Computed values

2H-niobium diselenide, Pt_Nb, 1 out of 8
functional: r²SCAN-L
remark: doubtful: the average over energy may be far from the value at the Fermi level itself, and can even change the other way
density of states within about 0.4 eV of the Fermi energy: 0.513 states/eV per atom

tetragonal Ni5GaSe8 (space group I-4m2, #119)
functional: DFT (LDA)
density of states within about 0.4 eV of the Fermi energy: 0.634 states/eV per atom

rhombohedral Pt3Te8 (space group R-3, #148), Vac_Pt^0, 33-atom simulation cell
functional: optB88-vdW
density of states within about 0.4 eV of the Fermi energy: 0.484 states/eV per atom

monoclinic InCu3Ni2Sn2 (space group C2/m, #12)
functional: OFR2
remark: doubtful: the cells may differ in a second way, such as a distortion that only some of them made, so their differences needn't come from the stated change
density of states within about 0.4 eV of the Fermi energy: 0.340 states/eV per atom

rhombohedral Sc7CBr12 (space group R3, #146)
functional: DFT (r2SCAN)
density of states within about 0.4 eV of the Fermi energy: 0.387 states/eV per atom

hexagonal Mg4Zn3 (space group P6/mmm, #191), In_Mg (14-fold site), 1 out of 24
functional: r²SCAN+D3(BJ)-ATM
density of states within about 0.4 eV of the Fermi energy: 0.289 states/eV per atom

tetragonal LaY14Zr (space group P4/mmm, #123), La_Y^0 (site 3 of 5), 32-atom simulation cell
functional: hybrid DFT (HSE06)
density of states within about 0.4 eV of the Fermi energy: 1.333 states/eV per atom

hexagonal Sc6ZnSb2 (space group P-62m, #189), Hf_Sc (12-fold site), Hf doping level: 16.7%
functional: hybrid DFT (HSE06)
density of states within about 0.4 eV of the Fermi energy: 0.773 states/eV per atom

MnNi3Te3Se (space group R3m)
functional: DFT (r2SCAN)
density of states within about 0.4 eV of the Fermi energy: 0.624 states/eV per atom

orthorhombic LaPt3Al2 (space group Cmcm, #63), Vac_La^0, 24-atom simulation cell
functional: optB88-vdW
density of states within about 0.4 eV of the Fermi energy: 0.388 states/eV per atom

L12 TiPt3 (space group Pm-3m), Mn substituting for Pt, 1 in 24
functional: hybrid DFT (HSE06)
density of states within about 0.4 eV of the Fermi energy: 0.308 states/eV per atom
spin polarisation near the Fermi level: -58.84 %
highest spin moment of any atom: 4.192 μB

trigonal Ba3ScFe2O9 (space group P-3m1, #164), Vac_Ba^0 (site 1 of 2), 30-atom simulation cell
functional: OFR2
density of states within about 0.4 eV of the Fermi energy: 0.300 states/eV per atom
spin polarisation near the Fermi level: -48.89 %
net spin magnetization integrated over the cell: 12.09 μB
highest spin moment of any atom: 2.231 μB

γ-Nb4N3 (space group I4/mmm, #139), Al_Nb (5-fold site), 1 out of 20
functional: optB88-vdW
density of states within about 0.4 eV of the Fermi energy: 0.409 states/eV per atom

Sn7Ge6Si3 (space group P3m1), neutral Sn vacancy (site 7 of 7), 48-atom cell
functional: HISS
density of states within about 0.4 eV of the Fermi energy: 0.127 states/eV per atom

monoclinic Au8In (space group C2/m, #12), Vac_Au^0 (site 2 of 3), 27-atom simulation cell
functional: DFT-PBEsol
density of states within about 0.4 eV of the Fermi energy: 0.310 states/eV per atom

Ru5CuAl6 (space group Immm), neutral N interstitial, 24-atom cell
functional: v2-sregTM
density of states within about 0.4 eV of the Fermi energy: 0.361 states/eV per atom

monoclinic WSn3S5Se3 (space group Cm, #8), Bi_S (site 1 of 3), 1 out of 10
functional: r²SCAN+SOC
density of states within about 0.4 eV of the Fermi energy: 0.234 states/eV per atom

L12 PdCu3 (space group Pm-3m)
functional: DFT (LDA)
density of states within about 0.4 eV of the Fermi energy: 0.409 states/eV per atom

NbTe3 (space group P21/m)
functional: r²SCAN+D3(BJ)
density of states within about 0.4 eV of the Fermi energy: 0.449 states/eV per atom

tetragonal Ta3VMn2Os2 (space group I4mm, #107)
functional: DFT-PBEsol
density of states within about 0.4 eV of the Fermi energy: 1.055 states/eV per atom
mixing energy relative to Ta2MnOs and V2MnOs in the P4/mmm structure: 28.04 meV/atom

tetragonal LaAuIn5 (space group P4/mmm, #123), Al_In (12-fold site), 1 out of 20
functional: DFT (r2SCAN)
density of states within about 0.4 eV of the Fermi energy: 0.414 states/eV per atom

tetragonal IrCuAl6 (space group P4/mmm, #123), Mn_Cu, 1 out of 4
functional: HSE12
density of states within about 0.4 eV of the Fermi energy: 0.309 states/eV per atom
spin polarisation near the Fermi level: 3.96 %
highest spin moment of any atom: 4.109 μB

orthorhombic Hf5In3 (space group Cmmm, #65), B_i^0, 32-atom simulation cell
functional: N12
density of states within about 0.4 eV of the Fermi energy: 0.790 states/eV per atom

tetragonal iron disilicide (FeSi2) (space group P4/mmm, #123)
functional: hybrid DFT (HSE06)
density of states within about 0.4 eV of the Fermi energy: 0.274 states/eV per atom

cubic Hf6PtBi (space group Pm-3, #200), Bi_Hf^0, 32-atom simulation cell
functional: DFT (r2SCAN)
density of states within about 0.4 eV of the Fermi energy: 0.759 states/eV per atom

rhombohedral YAu4Zn3 (space group R-3m, #166), Sc_Y, 1 out of 4
functional: r²SCAN+SOC
density of states within about 0.4 eV of the Fermi energy: 0.358 states/eV per atom

trigonal Ti5MoC4Si2 (space group P3m1, #156), Ga_Si (next to 3 Mo and 3 Ti), 1 out of 8
functional: r²SCAN+SOC
density of states within about 0.4 eV of the Fermi energy: 0.302 states/eV per atom

trigonal MoCu2Al6 (space group P-3m1, #164)
functional: DFT (r2SCAN)
density of states within about 0.4 eV of the Fermi energy: 0.377 states/eV per atom

beta-Ti3Au (space group Pm-3n, #223), Zr_Au, 1 out of 8
functional: DFT (r2SCAN)
density of states within about 0.4 eV of the Fermi energy: 1.147 states/eV per atom

SrYGa4 (space group I-4m2), Ba substituting for Sr, 1 in 5
functional: DFT-PBEsol
density of states within about 0.4 eV of the Fermi energy: 0.572 states/eV per atom

Ti2NiAs (space group P-1), Pb substituting for As, 1 in 8
functional: hybrid DFT (HSE06)
density of states within about 0.4 eV of the Fermi energy: 0.533 states/eV per atom

Mo7Ag (space group P4/mmm), neutral Mo-on-Ag antisite, 32-atom cell
functional: r²SCAN+rVV10
density of states within about 0.4 eV of the Fermi energy: 0.723 states/eV per atom